Calculated properties

* Sr3Ga2O6 (I4/mmm): r2SCAN, harmonic lowest optical phonon frequency ω_opt(Γ) in r2SCAN (< 0 if imaginary) 86 1/cm, ω_max(Γ) (r2SCAN, no LO-TO splitting) 651 1/cm, r2SCAN frequency of the softest cell-doubling mode (imaginary shown as negative) 52 1/cm, largest-magnitude imaginary frequency in the r2SCAN phonon spectrum (shown as negative, 0 if none) 0 1/cm, highest frequency in the r²SCAN phonon dispersion 696 1/cm, phonon DOS centroid (r2SCAN) 290 1/cm
* tetragonal GeMoSi (P4/nmm): r2SCAN, harmonic lowest optical phonon frequency ω_opt(Γ) in r2SCAN (< 0 if imaginary) 141 1/cm, ω_max(Γ) (r2SCAN, no LO-TO splitting) 486 1/cm, r2SCAN frequency of the softest cell-doubling mode (imaginary shown as negative) 88 1/cm, largest-magnitude imaginary frequency in the r2SCAN phonon spectrum (shown as negative, 0 if none) 0 1/cm, highest frequency in the r²SCAN phonon dispersion 541 1/cm, phonon DOS centroid (r2SCAN) 258 1/cm
* ScNbN2 (P63/mmc): r2SCAN, harmonic lowest optical phonon frequency ω_opt(Γ) in r2SCAN (< 0 if imaginary) 140 1/cm, ω_max(Γ) (r2SCAN, no LO-TO splitting) 704 1/cm, r2SCAN frequency of the softest cell-doubling mode (imaginary shown as negative) 84 1/cm, largest-magnitude imaginary frequency in the r2SCAN phonon spectrum (shown as negative, 0 if none) 0 1/cm, highest frequency in the r²SCAN phonon dispersion 707 1/cm, phonon DOS centroid (r2SCAN) 414 1/cm
* trigonal BiO₆Ru₂ (P3̄1m): r2SCAN, harmonic lowest optical phonon frequency ω_opt(Γ) in r2SCAN (< 0 if imaginary) 109 1/cm, ω_max(Γ) (r2SCAN, no LO-TO splitting) 627 1/cm, r2SCAN frequency of the softest cell-doubling mode (imaginary shown as negative) -74 1/cm, largest-magnitude imaginary frequency in the r2SCAN phonon spectrum (shown as negative, 0 if none) -74 1/cm, highest frequency in the r²SCAN phonon dispersion 649 1/cm
* Sr2Nb5O9 (P4/mmm): r2SCAN, harmonic lowest optical phonon frequency ω_opt(Γ) in r2SCAN (< 0 if imaginary) 67 1/cm, ω_max(Γ) (r2SCAN, no LO-TO splitting) 703 1/cm, r2SCAN frequency of the softest cell-doubling mode (imaginary shown as negative) -32 1/cm, largest-magnitude imaginary frequency in the r2SCAN phonon spectrum (shown as negative, 0 if none) -32 1/cm, highest frequency in the r²SCAN phonon dispersion 745 1/cm
* Ti3TaN4 (Pm-3m): r2SCAN, harmonic lowest optical phonon frequency ω_opt(Γ) in r2SCAN (< 0 if imaginary) 168 1/cm, ω_max(Γ) (r2SCAN, no LO-TO splitting) 568 1/cm, r2SCAN frequency of the softest cell-doubling mode (imaginary shown as negative) 118 1/cm, largest-magnitude imaginary frequency in the r2SCAN phonon spectrum (shown as negative, 0 if none) 0 1/cm, highest frequency in the r²SCAN phonon dispersion 651 1/cm, phonon DOS centroid (r2SCAN) 362 1/cm
* tetragonal CGe₂Mo₂Th (P4/mmm): r2SCAN+rVV10, harmonic lowest optical phonon frequency ω_opt(Γ) in r2SCAN (< 0 if imaginary) 110 1/cm, ω_max(Γ) (r2SCAN, no LO-TO splitting) 516 1/cm, r2SCAN frequency of the softest cell-doubling mode (imaginary shown as negative) -125 1/cm, largest-magnitude imaginary frequency in the r2SCAN phonon spectrum (shown as negative, 0 if none) -125 1/cm, highest frequency in the r²SCAN phonon dispersion 677 1/cm
* HfZr5N6 (C2/m): r2SCAN, harmonic lowest optical phonon frequency ω_opt(Γ) in r2SCAN (< 0 if imaginary) 122 1/cm, ω_max(Γ) (r2SCAN, no LO-TO splitting) 503 1/cm, r2SCAN frequency of the softest cell-doubling mode (imaginary shown as negative) 104 1/cm, largest-magnitude imaginary frequency in the r2SCAN phonon spectrum (shown as negative, 0 if none) 0 1/cm, highest frequency in the r²SCAN phonon dispersion 517 1/cm, phonon DOS centroid (r2SCAN) 327 1/cm